Simulation summary

bare Cu(111) surface, I atom (bonded to 3 Cu of the surface; one of 4 alike) of reacted SnI4 (split into I2Sn (on Cu) and 2 × I (on Cu)), coverage 1.14 per nm² by r2SCAN+rVV10 (remark: other products may be lower) -> distance from I to the nearest surface Cu atom 2.72 angstrom, distance from I to the farthest surface Cu atom bonded to it 2.74 angstrom, height relative to the topmost heavy atom of the surface before adsorption 2.3 angstrom